Computed values

A neutral Cu-on-Sn antisite defect (Cu_Sn) in BaCuSn (space group #187) (24-atom cell, from the pure elements) was studied in r²SCAN+SOC (remark: doubtful: it includes the strain energy of another functional's geometry), where its defect formation energy equals 1.72 eV.
Within DFT-PBEsol, a neutral Mn-on-Ir antisite defect (Mn_Ir) (site 2 of 2) in Ti2MnIr2NiAl2 (space group #115) (32-atom cell, from the pure elements) is found to have a defect formation energy of 1.73 eV.
A neutral Pb-on-Se antisite defect (Pb_Se) (site 2 of 5) in ordered PbSn2Se2.5Te0.5 (space group #156) (36-atom cell, from the pure elements) was studied in r²SCAN-L (remark: doubtful: it includes the strain energy of another functional's geometry), where its defect formation energy equals 2.49 eV.
The neutral Mg vacancy (V_Mg) in ordered Mg0.2Zn0.8 (space group #12) (30-atom cell, Zn-rich) was studied in PET-OMAD-S (machine-learned potential), where its defect formation energy equals 0.49 eV.
A neutral Te-on-Ti antisite defect (Te_Ti) in ordered Zr0.5Ti0.5AsTe (space group #44) (30-atom cell, from the pure elements) was studied in MACE-MPA-0 (machine-learned potential), where its defect formation energy equals 3.40 eV.
Within optB88-vdW, the neutral Pd vacancy (V_Pd) (5-fold site) in CaPd2GeSi (space group #129) (30-atom cell, from the pure elements) (remark: doubtful: it includes the strain energy of another functional's geometry) is found to have a defect formation energy of 1.23 eV.
The neutral As vacancy (V_As) (site 5 of 7) in In3Al4As7 (space group #8) (42-atom cell, from the pure elements) was studied in DFT-HSE06 (remark: doubtful: it includes the strain energy of another functional's geometry), where its defect formation energy equals 2.95 eV.
The neutral Sb vacancy (V_Sb) (site 2 of 3) in ordered InP0.25Sb0.75 (space group #160) (32-atom cell, from the pure elements) was studied in DFT-HSE06 (remark: doubtful: it includes the strain energy of another functional's geometry), where its defect formation energy equals 2.54 eV.
A neutral Sr-on-La antisite defect (Sr_La) (next to 1 La, 12 Rh and 3 Sr) in SrLa3Rh8 (space group #160) (36-atom cell, from the pure elements) was studied in DFT-PBEsol, where its defect formation energy equals 1.30 eV.
Within DFT-HSE06, a neutral B-on-Si antisite defect (B_Si) in Fe6BSi2 (space group #157) (27-atom cell, from the pure elements) (remark: doubtful: it includes the strain energy of another functional's geometry) is found to have a defect formation energy of 0.28 eV.
Within MACE-MPA-0 (machine-learned potential), the neutral Mg vacancy (V_Mg) in ordered Mg0.25Cd0.25Zn0.5O (space group #121) (32-atom cell, from the pure elements) is found to have a defect formation energy of 7.18 eV.
Within MACE-MPA-0 (machine-learned potential), neutral interstitial Li (Li_i) in Hf2Pt2InSb (space group #43) (24-atom cell, from the pure elements) is found to have a defect formation energy of -0.31 eV.